Computed values

Interstitial Ga in InGaZnO4 (space group P2/m) (with its cations ordered, net spin 1 μB at charge +2 and 0 μB at charge +1, in a metastable form at charge +1) was studied in HISS + one-dimensional multiphonon theory with HSE06 coupling (remark: one charge is never the lowest (negative U); the same atoms are lower as another defect; near or past the s-wave limit, so it only shows fast capture; such values missed their lab check badly, and real capture can be far faster), where its direct multiphonon capture cross-section at 300 K (electron capture at charge +2) equals 6e-12 cm². Within r2SCAN+rVV10, a rearranged form of bare β-Ga2O3(010), after replacing 0.7 O per nm² by S (cell area 1.37 nm²) is found to have a shift of the vacuum level from the unmodified surface (against the potential deep in the slab) of 0.05 eV. O interstitial in amorphous In-Ga-Zn-O (In:Ga:Zn = 2:3:1) (at a site where it rests at charge 0 as a peroxide ion, with O bonded to Ga at 1.93 Å, In at 2.18 Å, In at 2.41 Å, and O bonded to Ga at 2.04 Å, Ga at 2.25 Å) was studied in DD-PBE0 (remark: a learned potential made the glass; not checked against measurements, and a related check on crystals missed; a single hole may be bound too weakly; one site in one model), where its transition level below conduction band (0/-1) equals 1.35 eV, its transition level below conduction band (-1/-2) equals 1.89 eV, its transition level above valence band (0/-1) equals 2.40 eV and its transition level above valence band (-1/-2) equals 1.85 eV. Within PBE0-D3(BJ)//ωB97X-D3(BJ), gaseous MgH(OMe) (name: hydrido(methoxo)magnesium) (remark: not checked against measurements) is found to have a vertical ionization energy of 9.43 eV, an adiabatic ionization energy of 8.98 eV, an adiabatic electron affinity of 0.33 eV and an anion vertical detachment energy of 0.87 eV. Within LAK + Boltzmann transport with a constant mean free path, Pd5TlSe (space group P4/mmm, No. 123) (at the r2SCAN equilibrium geometry) (remark: the same calculation in r2SCAN missed its lab check) is found to have an ordinary weak-field Hall coefficient at 295 K (negative if electron-like) (field along a) of -6.59 ×10⁻¹⁰ m³/C, an ordinary weak-field Hall coefficient at 295 K (negative if electron-like) (field along c) of -1.36 ×10⁻¹⁰ m³/C and an ordinary weak-field Hall coefficient at 295 K (negative if electron-like) (averaged over directions) of -4.85 ×10⁻¹⁰ m³/C. W5Si3 (space group I4/mcm, No. 140) (at the r2SCAN equilibrium geometry) was studied in r2SCAN + spin-orbit coupling, where its ballistic conductance per area (across the (001) plane) equals 0.397 ×10¹⁵ S/m², its ballistic conductance per area (across the (100) plane) equals 0.464 ×10¹⁵ S/m², its ballistic conductance per area (across the (110) plane) equals 0.446 ×10¹⁵ S/m², its ballistic conductance per area (across the (101) plane) equals 0.418 ×10¹⁵ S/m² and its ballistic conductance per area (across the (111) plane) equals 0.429 ×10¹⁵ S/m². the gas-phase reaction In(iPr-amd)3 + H2O → In(OH)(iPr-amd)2 + HiPr-amd (iPr-amd: N,N'-diisopropylacetamidinato) was studied in ωB97M(2)//PBE0-D3(BJ) (remark: not checked against measurements; the saddle lies below the separated products; the barrier from the reactants' complex may be much higher), where its activation enthalpy at 298 K (one step, from separated reactants) equals 6.7 kJ/mol. the aqueous cleavage of the Si-N bond of Si(NHSiH3)2(OH)-NHSiH3 (a cluster model of silicon nitride) by H3PO4 (3 further explicit waters, etchant at 1 mol/L, an alternative to the lowest path found, associative path) was studied in PBE0-D3(BJ)/SMD//B3LYP-D4 (remark: this method missed its lab check; ωB97M-V's Si-N barriers are far below those from measured etch rates), where its Gibbs energy barrier at 25 °C (largest rise from the reactants or any minimum reached first) equals 50.7 kJ/mol. gas-phase BOBr fragmenting into BO and atomic bromine was studied in r2SCAN-D4//ωB97X-D3(BJ) (remark: not checked against measurements), where its bond dissociation energy at 0 K equals 4.33 eV. Isopropoxodimethylaluminium adsorbed on amorphous HfO2 with 6.7 OH/nm² (supercell area of 1.19 nm²) was studied in r2SCAN+rVV10 (remark: includes a rearrangement of the surface; one patch of a glass that a learned potential made), where its change in the cell's dipole moment on adsorption (positive if its positive end points outward) equals -0.01 e Å, its zero-point correction to the adsorption energy equals 0.09 eV and its harmonic entropy of adsorption (250 °C, 1 bar) equals -244 J/(mol K). wurtzite AlN with Ca on 8.33% of the cation sites and Hf on 8.33% of the cation sites ((0001) film at -1% biaxial strain, one quasi-random Al40Ca4Hf4N48 cell) was studied in r2SCAN+rVV10 (remark: not checked against measurements), where its static permittivity perpendicular to c (at fixed strain) equals 8.59 and its static permittivity along c (at fixed strain) equals 10.67. Within r2SCAN meta-GGA, the Σ89 (850)[001] symmetric tilt grain boundary in fcc Ir (remark: this method missed its lab check) is found to have a grain boundary energy of 2.013 J/m² and an excess volume per area of 0.41 Å. Within r2SCAN meta-GGA, an N vacancy near the interface of Si2N2O on Si(001) (4.6 Å into the amorphous Si2N2O from interface 2, at a site bonded to 3 Si) (remark: one site in one model; one charge is only metastable; the same calculation in HSE06 missed its lab check) is found to have a transition level above valence band of Si (+1/0) of 1.59 eV and a transition level above valence band of Si (+1/-1) of 1.10 eV. gaseous MoO2Cl2(NMe3) (name: dichlorodioxo(trimethylamine)molybdenum) was studied in ωB97M-V//ωB97X-D3(BJ), where its Cl 3p share of the orbital emptied by vertical ionization equals 95 % and its root-mean-square radius of the orbital emptied by vertical ionization equals 2.1 Å. Within r2SCAN meta-GGA, CaRh2Ge2 (space group I4/mmm, No. 139) is found to have a lattice constant a of 4.142 Å and a lattice constant c of 10.4095 Å. Within ωB97M-V//ωB97X-D3(BJ), the gas-phase ion-pair formation e⁻ + InBr3(thf) → InBr2(thf)⁺ + Br⁻ + e⁻ (thf: tetrahydrofuran) (remark: not checked against measurements) is found to have a thermochemical threshold energy at 0 K of 6.74 eV.